formula  space group  theory  result
V8Al4C3N  P-3m1  r2SCAN  reflectance (450 nm) 48 %; reflectance (550 nm) 46 %; reflectance (633 nm) 41 %; reflectance (650 nm) 40 %
La2S6O21  P-1  r2SCAN shifted to the HSE06 gap  onset of direct absorption at 1 per μm 7.35 eV; calculated onset above band gap 0.01 eV; onset of direct absorption at 10 per μm 7.85 eV; direct absorption at 589 nm 0.00 per μm; efficiency of an ideal solar cell 0.5 μm thick by direct absorption 0.0 %
SrCu6Si2  P4/mmm  r2SCAN  absorption of a small sphere in water (400 to 700 nm) 21 μm²/μm³; absorption of a small sphere in water (700 to 1350 nm) 5.9 μm²/μm³
Cr2Pd2C  R-3m  r2SCAN  resistivity times mean free path along worst axis 41.6 ×10⁻¹⁶ Ω m²
LaSnGe  Cmcm  r2SCAN  elastic constant (C44) 3.3 GPa; elastic constant (C55) 49.6 GPa; elastic constant (C66) 10.6 GPa
LaCl2F  C2/c  r2SCAN  calculated band gap 4.86 eV
AgCuScCl6  C2/c  r2SCAN+U  field gradient Vzz (Sc) 1.40 ×10²¹ V/m²; field gradient's asymmetry (Sc) 0.12; quadrupole coupling size (Sc) 7.43 MHz; highest NQR line (Sc) 1.59 MHz
Na2IrTeO6  R3  r2SCAN shifted to the HSE06 gap  calculated onset above band gap 0.03 eV; onset of direct absorption at 10 per μm 1.99 eV; direct absorption at 589 nm 15 per μm; efficiency of an ideal solar cell 0.5 μm thick by direct absorption 22.2 %
HoCr2Al20  Fd-3m  r2SCAN  net moment without 4f moments 3.16 μB per formula unit; magnetisation without 4f moments 0.10 T; spin polarisation at Fermi level percent without 4f moments 2
La4PTe3  R-3m  r2SCAN+rVV10  field gradient Vzz (P) 0.37 ×10²¹ V/m²; field gradient's asymmetry (P) 0.00
Cs3U3SnS8  R-3m  r2SCAN+rVV10  states at Fermi level with spin-orbit coupling 0.29 per eV per atom
Co3Al2Si3O12  Ia-3d  r2SCAN+U  Neel temperature 11 K; mean field temperature 15 K; Curie Weiss temperature 3.9 K; magnon bandwidth 3.6 meV; fastest magnon speed 0.62 km/s